Simulation summary

compound  space group  theory  result  observed
Ba4Pt11In  R3m  r2SCAN  density 14.04 g/cm³; energy above competing phases 14 meV/atom; cohesive energy 5.30 eV/atom; states at Fermi level 0.55 per eV per atom  -
Mg4RhPt6Si6  Im-3m  r2SCAN  density 9.96 g/cm³; energy above competing phases 1 meV/atom; cohesive energy 5.20 eV/atom; states at Fermi level 0.17 per eV per atom  -
MnCr2O6  P42/mnm, No. 136  r2SCAN  density 5.03 g/cm³; energy above competing phases 17 meV/atom; cohesive energy 5.12 eV/atom; states at Fermi level 0.13 per eV per atom  -
Bi2Ge2Te5  P-3m1, No. 164  r2SCAN  density 6.62 g/cm³; energy above competing phases 56 meV/atom; cohesive energy 2.77 eV/atom  density = 7.17 g/cm³ (trigonal, 293 K, from X-ray cell)
TiTaRe2  Fm-3m, No. 225  r2SCAN  density 16.02 g/cm³; energy above competing phases -9 meV/atom; cohesive energy 7.35 eV/atom; states at Fermi level 0.49 per eV per atom  -
Hf3NH4  R-3m  PBEsol  density 12.49 g/cm³; energy above competing phases 1 meV/atom; states at Fermi level 0.30 per eV per atom  -
Y2(CN2)3  C2/m, No. 12  r2SCAN  density 3.53 g/cm³; energy above competing phases -216 meV/atom; cohesive energy 6.37 eV/atom  -
Cu2BeSiSe4  I-4  PBEsol  density 5.17 g/cm³; energy above competing phases 4 meV/atom  -